Calculated properties

Formula & Space group & Method & Mean interatomic distance between gallium and its 4 nearest neighbouring atoms [Å] \\
\hline
monoclinic Li2Ga2SeTe3 & C2 & PBEsol & 2.574 \\